Computed values

* Nb3TaMo4 in P4/mmm: rev-vdW-DF2 N(E) within ~0.2 eV of E_F 0.645 states/eV per atom
* CaCuZn2Se4 in I-42m, no. 121, uniaxial [110] strain of +1.2%: r2SCAN meta-GGA (remark: doubtful: the average over energy may be far from the value at the Fermi level itself, and can even change the other way) N(E) within ~0.2 eV of E_F 0.968 states/eV per atom
* Mo3Rh in Pm-3n, +0.75% biaxial strain in the (110) plane: DFT (PBEsol) N(E) within ~0.2 eV of E_F 1.281 states/eV per atom, ΔE vs. the undeformed cell 2.086 meV per atom, mean in-plane normal stress in the tension-positive convention 3.076 GPa
* ordered Zr0.5Ti0.5Se2 in P2/m, no. 10: DFT-LDA N(E) within ~0.2 eV of E_F 0.223 states/eV per atom
* ordered TaMo0.75W0.25 in P4/mmm, no. 123: DFT-LDA N(E) within ~0.2 eV of E_F 0.656 states/eV per atom
* Hf3NbCN3 in Amm2, no. 38, (001) biaxial strain, ε = -1.5%: HSE06 hybrid DFT N(E) within ~0.2 eV of E_F 0.240 states/eV per atom, ΔE vs. the undeformed cell 11.66 meV per atom, mean in-plane normal stress in the tension-positive convention -11.28 GPa
* ScRhSnAl4 in P4/mmm, no. 123, (100) biaxial strain, ε = -0.5%: HISS N(E) within ~0.2 eV of E_F 0.232 states/eV per atom, ΔE vs. the undeformed cell 0.647 meV per atom, mean in-plane normal stress in the tension-positive convention -1.210 GPa
* Co2PtNi2Al5 in P4mm, no. 99: r2SCAN meta-GGA N(E) within ~0.2 eV of E_F 0.461 states/eV per atom
* YFe2GeP in I4mm, no. 107: DFT (PBEsol) N(E) within ~0.2 eV of E_F 0.588 states/eV per atom
* InPSTe2 in Imm2, no. 44: HSE06 hybrid DFT (remark: doubtful) N(E) within ~0.2 eV of E_F 0.211 states/eV per atom
* Sc4Ag2ZnAl in R-3m: HSE03 N(E) within ~0.2 eV of E_F 0.582 states/eV per atom, Poisson's ratio (Voigt–Reuss–Hill average) 0.309, isotropic aggregate V_P 5.019 km/s, polycrystalline shear wave velocity 2.637 km/s, elastic Debye temperature θ_D 323.9 K
* ScAg5 in C2/m, no. 12, (010) biaxial strain, ε = +2%: SG4 N(E) within ~0.2 eV of E_F 0.485 states/eV per atom
* CoCuAs in F-43m: r²SCAN+rVV10 N(E) within ~0.2 eV of E_F 0.859 states/eV per atom, average Fermi velocity 4.391 10⁵ m/s
* KPdF6 in R-3m, no. 166, ε = -3.6% along [1-100], all other strain components zero: DFT (PBEsol) N(E) within ~0.2 eV of E_F 1.078 states/eV per atom, ΔE vs. the undeformed cell 3.933 meV per atom, axial stress under uniaxial loading (tensile positive) -1.955 GPa
* ordered Ti2In0.5Ga0.5 in C2/m, no. 12: BLYP (remark: doubtful: the average over energy may be far from the value at the Fermi level itself, and can even change the other way) N(E) within ~0.2 eV of E_F 0.895 states/eV per atom
* RaCrS2 in P4/nmm, no. 129, (001) biaxial strain, ε = +4.5%: r2SCAN meta-GGA N(E) within ~0.2 eV of E_F 0.254 states/eV per atom, spin polarisation near the Fermi level 100 %, maximum local spin moment 3.555 μ_B, element-resolved orbital moment for the most magnetic element -0.023 μ_B, ΔE vs. the undeformed cell 43.16 meV per atom, mean in-plane normal stress in the tension-positive convention 5.434 GPa